First-principles data

[PET-OMAD-S (machine-learned potential)] Cd2 S2 Se3 Zn3 in R3m, (11-20) plane strained biaxially by -2% (remark: without LO-TO splitting): top optical phonon = 332 cm-1